First-principles data

trigonal Sc2HfCu2 in P-3m1; r²SCAN; DOS within ~0.2 eV of EF 0.926 states/eV per atom; direction-averaged Drude plasma frequency 2.611 eV; ωp (basal plane) 2.676 eV; Drude plasma energy ħω_p along the c axis 2.475 eV; product of resistivity and electron mean free path along the c direction 25.30 10⁻¹⁶ Ω m²
Ge3Se2Te in C2/c; GGA-PBEsol; atomic volume 22.9 Å³/atom
NbMo2 in Fd-3m; PBEsol+SOC; DOS within ~0.2 eV of EF 1.215 states/eV per atom
cubic Fe3In in Pm-3m; r²SCAN; formation enthalpy 0.14 eV atom⁻¹